reaction RhH(PF3)4(g) + 4 O3(g) → Rh(s) + 4 POF3(g) + 1/2 H2(g) + 4 O2(g) by r2SCAN+rVV10//rev-vdW-DF2 (remark: this method missed its lab check, putting depositions too far uphill) -> electronic energy change of the reaction, ΔE -16.95 eV, Gibbs free energy change at 200 °C for gaseous reactants and products each at 1 bar -19.12 eV, Gibbs free energy change at 300 °C for gaseous reactants and products each at 1 bar -19.56 eV, Gibbs free energy change at 400 °C for gaseous reactants and products each at 1 bar -20.00 eV
deposition of solid Mo from gaseous MoI4 and CH3OH by MoI4 + 2 CH3OH → Mo + 2 HCHO + 4 HI, with all other species gaseous by RPBE//rev-vdW-DF2 (remark: this method missed its lab check, putting depositions too far uphill) -> electronic energy change of the reaction, ΔE 3.29 eV, Gibbs free energy change at 200 °C for gaseous reactants and products each at 1 bar 0.84 eV, Gibbs free energy change at 300 °C for gaseous reactants and products each at 1 bar 0.47 eV, Gibbs free energy change at 400 °C for gaseous reactants and products each at 1 bar 0.09 eV
the reaction 1/2 [RuF5]2(g) + 5/4 CH3OH(g) → Ru(s) + 5/4 CO(g) + 5 HF(g) by optB88-vdW//rev-vdW-DF2 (remark: this method missed its lab check, putting depositions too far uphill) -> electronic energy change of the reaction, ΔE -1.20 eV, Gibbs free energy change at 200 °C for gaseous reactants and products each at 1 bar -4.46 eV, Gibbs free energy change at 300 °C for gaseous reactants and products each at 1 bar -5.09 eV, Gibbs free energy change at 400 °C for gaseous reactants and products each at 1 bar -5.71 eV
reaction Ir(acac)3(g) + 3/2 Si2H6(g) → Ir(s) + 3 SiH3OC(CH3)(CHC(CH3)(O))(g), acac: acetylacetonate by RPBE//rev-vdW-DF2 (remark: this method missed its lab check, putting depositions too far uphill) -> electronic energy change of the reaction, ΔE -1.78 eV, Gibbs free energy change at 200 °C for gaseous reactants and products each at 1 bar -2.36 eV, Gibbs free energy change at 300 °C for gaseous reactants and products each at 1 bar -2.48 eV, Gibbs free energy change at 400 °C for gaseous reactants and products each at 1 bar -2.61 eV